- Ta3VN4 (space group P-6m2), (11-20) surface plane, 4.3 Å thick: SG4 work function 3.9 eV
- Zn5S2SeTe2 (space group R3m): HSE06 calculated band gap 1.3 eV
- Ba6AgN (space group R-3): r2SCAN density of states within about 0.4 eV of the Fermi level 1.062 states/eV per atom
- GaAl4P2As3 (space group R3m): PBEsol hole mass (harmonic mean over directions) 0.230 m_e, shear modulus (Hill average) 42.76 GPa, Young's modulus (Hill average) 108.3 GPa, elastic constant C11 142.8 GPa, elastic constant C12 49.15 GPa
- GaAlSe3, neutral vacancy on the Se sublattice (next to 2 Al and 1 Ga) in a sheet, 60-atom simulation cell: LDA (remark: doubtful) ionization potential 5.8 eV
- NaCu3ZrTeSeS2 (space group Cm): PBEsol mean electronic relative permittivity 7.390, long-wavelength refractive index (mean over directions) 2.719
- Pt2Ag (space group P-3m1), (10-11) surface, 13.6 Å film: LDA (remark: doubtful: it includes the strain energy of another functional's geometry) surface energy 2.0 J/m2
- NbV4Mn5 (space group P4/mmm): HSE06 (remark: doubtful: it includes the strain energy of another functional's geometry) formation energy 0.5 eV/atom
- D0c Pt3Al, Pb replacing Al, substituted fraction x = 1/8: LAK density of states within about 0.4 eV of the Fermi level 0.503 states/eV per atom
- YScCu2 (space group P4/mmm), (110) surface plane, 7.0 Å thick: HISS calculated band gap 0.0 eV
- Ti3Cu (space group P4/mmm): HSE06 density of states within about 0.2 eV of the Fermi level 0.483 states/eV per atom, mean Fermi velocity 2.980 10⁵ m/s
- La4N2Se3 (space group C2/c), Sb substituting for Se (14-fold site), 1 in 12: HSE06 substitution energy 3.5 eV
- Rb2MnCu2Te4, (110)-oriented film, ~8 Å thick, indexed on the ordered crystal's axes, outermost Te replaced by Se: PBEsol largest spin moment on one atom 3.023 μB
- Hf3Mn2Pd (space group P4/mmm), (110) surface plane, 4.5 Å thick: r2SCAN work function 4.1 eV
- ScIn2Ga2N5 (space group R3m), neutral interstitial O, 30-atom simulation cell: HSE06 calculated widest gap near the Fermi level 1.851 eV, calculated gap between filled and empty levels 1.851 eV
- Ni3Ga2Al (space group P4/mmm), (110) surface plane, 8.1 Å thick: r2SCAN density of states within about 0.2 eV of the Fermi level 0.493 states/eV per atom
- CaFeIrP2 (space group I-4m2), neutral P-on-Fe antisite, 25-atom cell: r2SCAN mean outward shift of the defect site's first shell of neighbours 0.285 Å, largest shift of a host atom 0.290 Å
- ZrZn3 (space group P63/mmc), W substituting for Zr, 1 in 6: optB88-vdW density of states within about 0.4 eV of the Fermi level 0.413 states/eV per atom
- chalcopyrite CdGeAs2 (space group I-42d), Sn replacing Cd, substituted fraction x = 1/8: r2SCAN (remark: doubtful) substitution energy 1.4 eV
- MnFeAl2, (110)-oriented film, thickness ~8 Å, V replacing the outermost Al atoms: PBEsol (remark: doubtful) work function 5.1 eV
- Y2IrNi (space group Amm2), (010) surface plane, 3.9 Å thick: HSE06 (remark: doubtful: it includes the strain energy of another functional's geometry) surface energy 1.3 J/m2
- zinc-blende AlAs (space group F-43m), Cu substituting for Al, 1 in 16: LDA (remark: doubtful: the moment doesn't fit the electron count, so bands are partly filled on this k-mesh) net spin moment of the cell 0.872 μB, largest spin moment on one atom 0.155 μB
- CoAg2Al2 (space group R3m), (11-20) surface plane, 5.6 Å thick: r2SCAN work function 4.1 eV
- NiCuTe (space group P4/nmm), (001) surface plane, 5.8 Å thick: HSE06 (remark: doubtful: it includes the strain energy of another functional's geometry) surface energy 0.4 J/m2